Simulation summary

compound  space group  theory  result
BaMgIn₂Ge  Imm2, no. 44  r²SCAN  Ba-5d N(EF) per eV per Ba atom 0.26; In-5s N(EF) per eV per In atom 0.070; In-5p N(EF) per eV per In atom 0.24; Ge-4s N(EF) per eV per Ge atom 0.078; Ge-4p N(EF) per eV per Ge atom 0.22
Ba2AtBr3  P-4m2  r2SCAN+rVV10  E(VB) − E(VB−1) 0.00 eV
Rb₂BaH₄  I4̄2d, no. 122  r²SCAN  E_hull 29 meV atom⁻¹; atomisation energy per atom 2.23 eV atom⁻¹; theoretical density 3.45 g/cm³
Ca₂AgAu  P2₁/m, no. 11  r²SCAN  silver 4d occupation number per atom 9.9; barycentre of the filled part of the Ag 4d band referenced to the Fermi energy -5.19 eV; gold 5d occupation number per atom 9.8; barycentre of the filled part of the Au 5d band referenced to the Fermi energy -4.78 eV
LaRhGeF  P4/nmm  r²SCAN  plasma frequency 2.67 eV; rms electron group velocity at EF 2.96 ×10⁵ m/s; ρ0λ product 23.7 ×10⁻¹⁶ Ω m²; minimum plasma energy ħω_p 0.61 eV; maximum plasma frequency 3.24 eV; resistivity scaling figure of merit ρλ for the best axis 16.3 ×10⁻¹⁶ Ω m²
Ba2SrCu2HgO6  P4/mmm  r2SCAN+U  distance between the nearest copper and oxygen atoms 1.96 Å; distance between the nearest mercury and oxygen atoms 1.97 Å; distance between the nearest strontium and oxygen atoms 2.60 Å; distance between the nearest barium and oxygen atoms 2.71 Å
Hf5Rh6In  Immm  r²SCAN  distance between the nearest hafnium and rhodium atoms 2.76 Å; distance between the nearest rhodium and indium atoms 2.85 Å
Y3Mg3Ir2Pt  P-62m  r²SCAN  Y-4d N(EF) per eV per Y atom 0.80; Ir-5d N(EF) per eV per Ir atom 0.36; Pt-5d N(EF) per eV per Pt atom 0.12